Computed values

Q: What does PBEsol give for Ti4Co7Ge6 in Im-3m (+2% uniaxial strain along [111])?
A: The lattice constant a is 7.585 Å, the density is 7.915 g/cm³, the mean distance to the nearest neighbour is 2.428 Å, the shortest distance from Ti to its first shell of neighbours is 2.657 Å, the longest distance from Ti to its first shell of neighbours is 2.762 Å and the mean transverse strain is -0.460 %.

Task: estimate the MACE-MPA-0 (machine-learned potential) result for HfTi2CN2 in P3m1, #156 (remark: without LO-TO splitting).
Answer: top optical phonon 582 cm-1